First-principles data

RuMgLa$_2$Sr (space group P4/mmm) | r2SCAN | absorption cross section per particle volume (C$_{abs}$/V) for a small sphere immersed in water, 400 to 700 nm: 26 μm²/μm³ | absorption cross section per particle volume (C$_{abs}$/V) for a small sphere immersed in water, 700 to 1350 nm: 5.9 μm²/μm³
Ta2RuB2 (space group P4/mnc) | r2SCAN | absorption cross section per particle volume (C$_{abs}$/V) for a small sphere immersed in water, 400 to 700 nm: 11 μm²/μm³ | absorption cross section per particle volume (C$_{abs}$/V) for a small sphere immersed in water, 700 to 1350 nm: 4.6 μm²/μm³
V$_2$LiO$_4$ (space group R$\bar{3}$m) | r2SCAN+U | absorption cross section per particle volume (C$_{abs}$/V) for a small sphere immersed in water, 400 to 700 nm: 2.2 μm²/μm³ | absorption cross section per particle volume (C$_{abs}$/V) for a small sphere immersed in water, 700 to 1350 nm: 14 μm²/μm³
Au5GeBi (space group P4/mmm) | r2SCAN | absorption cross section per particle volume (C$_{abs}$/V) for a small sphere immersed in water, 400 to 700 nm: 14 μm²/μm³ | absorption cross section per particle volume (C$_{abs}$/V) for a small sphere immersed in water, 700 to 1350 nm: 3.7 μm²/μm³
Al$_3$ZnPd$_4$ (space group R$\bar{3}$m) | r2SCAN | absorption cross section per particle volume (C$_{abs}$/V) for a small sphere immersed in water, 400 to 700 nm: 39 μm²/μm³ | absorption cross section per particle volume (C$_{abs}$/V) for a small sphere immersed in water, 700 to 1350 nm: 0.94 μm²/μm³
Cu$_2$GeTe$_2$Se (space group Imm2) | r2SCAN+rVV10 | absorption cross section per particle volume (C$_{abs}$/V) for a small sphere immersed in water, 400 to 700 nm: 11 μm²/μm³ | absorption cross section per particle volume (C$_{abs}$/V) for a small sphere immersed in water, 700 to 1350 nm: 8.0 μm²/μm³
Ag$_5$Mg$_{12}$La$_2$ (space group R$\bar{3}$m) | r2SCAN | absorption cross section per particle volume (C$_{abs}$/V) for a small sphere immersed in water, 400 to 700 nm: 20 μm²/μm³ | absorption cross section per particle volume (C$_{abs}$/V) for a small sphere immersed in water, 700 to 1350 nm: 4.4 μm²/μm³
Cu$_{12}$Sr (space group I4/mmm) | r2SCAN | absorption cross section per particle volume (C$_{abs}$/V) for a small sphere immersed in water, 400 to 700 nm: 23 μm²/μm³ | absorption cross section per particle volume (C$_{abs}$/V) for a small sphere immersed in water, 700 to 1350 nm: 3.0 μm²/μm³
Sn$_6$NiMgSr$_2$ (space group P$\bar{3}$m1) | r2SCAN | absorption cross section per particle volume (C$_{abs}$/V) for a small sphere immersed in water, 400 to 700 nm: 14 μm²/μm³ | absorption cross section per particle volume (C$_{abs}$/V) for a small sphere immersed in water, 700 to 1350 nm: 5.1 μm²/μm³
SnGaPt$_2$Ba (space group P4/nmm) | r2SCAN | absorption cross section per particle volume (C$_{abs}$/V) for a small sphere immersed in water, 400 to 700 nm: 26 μm²/μm³ | absorption cross section per particle volume (C$_{abs}$/V) for a small sphere immersed in water, 700 to 1350 nm: 6.0 μm²/μm³
FeCo3Ir4 (space group I4/mmm) | r2SCAN | absorption cross section per particle volume (C$_{abs}$/V) for a small sphere immersed in water, 400 to 700 nm: 8.0 μm²/μm³ | absorption cross section per particle volume (C$_{abs}$/V) for a small sphere immersed in water, 700 to 1350 nm: 2.3 μm²/μm³
Zn$_2$Au$_3$Y$_2$ (space group Cmcm) | r2SCAN | absorption cross section per particle volume (C$_{abs}$/V) for a small sphere immersed in water, 400 to 700 nm: 24 μm²/μm³ | absorption cross section per particle volume (C$_{abs}$/V) for a small sphere immersed in water, 700 to 1350 nm: 3.7 μm²/μm³
NiAs-type niobium monosulfide | r2SCAN | absorption cross section per particle volume (C$_{abs}$/V) for a small sphere immersed in water, 400 to 700 nm: 16 μm²/μm³ | absorption cross section per particle volume (C$_{abs}$/V) for a small sphere immersed in water, 700 to 1350 nm: 4.8 μm²/μm³
IrFe$_2$Hf$_3$ (space group P4/mmm) | r2SCAN | absorption cross section per particle volume (C$_{abs}$/V) for a small sphere immersed in water, 400 to 700 nm: 12 μm²/μm³ | absorption cross section per particle volume (C$_{abs}$/V) for a small sphere immersed in water, 700 to 1350 nm: 5.7 μm²/μm³
GaNb$_4$C$_3$ (space group P6$_3$/mmc) | r2SCAN | absorption cross section per particle volume (C$_{abs}$/V) for a small sphere immersed in water, 400 to 700 nm: 10 μm²/μm³ | absorption cross section per particle volume (C$_{abs}$/V) for a small sphere immersed in water, 700 to 1350 nm: 2.8 μm²/μm³
Ga$_6$Zn$_2$Ba (space group P4/mmm) | r2SCAN | absorption cross section per particle volume (C$_{abs}$/V) for a small sphere immersed in water, 400 to 700 nm: 7.0 μm²/μm³ | absorption cross section per particle volume (C$_{abs}$/V) for a small sphere immersed in water, 700 to 1350 nm: 1.9 μm²/μm³